Calculated properties

At the r2SCAN meta-GGA level, a free-standing (111) slab, 1.24 nm thick, of titanium disilicide (space group No. 70) (a the shortest and c the longest lattice parameter, 20-atomic-layer film, Si-terminated top and bottom by a cut 0.28 Å above the next Si layer, O coverage of 4.4 atoms/nm² as an ordered layer on the top face) (remark: partly reconstructed from the ideal cut) shows a relaxed interlayer spacing (layers 1 and 2 from the top) of 0.108 Å, a relaxed interlayer spacing (layers 2 and 3 from the top) of 1.058 Å and a relaxed interlayer spacing (layers 3 and 4 from the top) of 0.302 Å.
According to r2SCAN meta-GGA, a free-standing (001) slab, 1.17 nm thick, of tantalum arsenide (space group No. 109) (non-symmetric slab, 8 layers of atoms, tantalum-terminated upper face decorated with ordered hydrogen adatoms at an areal density of 8.4 nm⁻²) has a relaxed interlayer spacing (layers 1 and 2 from the top) of 0.916 Å, a relaxed interlayer spacing (layers 2 and 3 from the top) of 1.953 Å and a relaxed interlayer spacing (layers 3 and 4 from the top) of 0.992 Å.
According to r2SCAN meta-GGA, a free-standing (100) slab, 0.7 nm thick, of Ru2Si (space group No. 62) (16 atomic layers, Ru termination top and bottom, bulk-truncated d_12(Ru–Si) = 0.18 Å) (remark: magnetic here, unlike the bulk, perhaps spuriously) has a relaxed interlayer spacing (layers 1 and 2 from the top) of 0.399 Å, a relaxed interlayer spacing (layers 2 and 3 from the top) of 0.291 Å and a relaxed interlayer spacing (layers 3 and 4 from the top) of 0.307 Å.
At the r2SCAN meta-GGA level, a free-standing 1.22 nm thick (100) film of PtAl (space group P213) (10 atomic layers, both faces Al/Pt-terminated and cut 0.92 Å above the next Al/Pt layer, with 4.2 Cl atoms/nm² adsorbed in an ordered layer on the top face) shows a relaxed interlayer spacing (layers 1 and 2 from the top) of 0.881 Å, a relaxed interlayer spacing (layers 2 and 3 from the top) of 1.524 Å and a relaxed interlayer spacing (layers 3 and 4 from the top) of 0.917 Å.
According to r2SCAN meta-GGA, a free-standing (001) slab, 1.18 nm thick, of ditungsten nitride (space group No. 141) (18 atomic layers, W termination top and bottom, bulk-truncated d_12(W–N) = 0.14 Å) has a relaxed interlayer spacing (layers 1 and 2 from the top, negative as they have swapped) of -0.254 Å, a relaxed interlayer spacing (layers 2 and 3 from the top) of 0.350 Å and a relaxed interlayer spacing (layers 3 and 4 from the top) of 1.618 Å.
At the r2SCAN meta-GGA level, a free-standing (110) slab, 0.71 nm thick, of zirconium trialuminide (space group No. 139) (D0₂₃, 5 atomic layers, symmetric Al termination) shows a relaxed interlayer spacing (layers 1 and 2 from the top) of 1.158 Å, a relaxed interlayer spacing (layers 2 and 3 from the top) of 1.541 Å and a relaxed interlayer spacing (layers 3 and 4 from the top) of 1.541 Å.
At the r2SCAN meta-GGA level, a free-standing (10-10) slab, 0.43 nm thick, of Cu2Al3 (space group No. 164) (4 atomic planes, top and bottom surfaces terminated by aluminum) shows a relaxed interlayer spacing (layers 1 and 2 from the top) of 1.114 Å, a relaxed interlayer spacing (layers 2 and 3 from the top) of 1.268 Å and a relaxed interlayer spacing (layers 3 and 4 from the top) of 1.114 Å.
At the r2SCAN meta-GGA level, a free-standing (010) slab, 0.69 nm thick, of palladium monosilicide (space group No. 62) (4-layer slab) shows a relaxed interlayer spacing (layers 1 and 2 from the top) of 1.546 Å, a relaxed interlayer spacing (layers 2 and 3 from the top) of 1.733 Å and a relaxed interlayer spacing (layers 3 and 4 from the top) of 1.546 Å.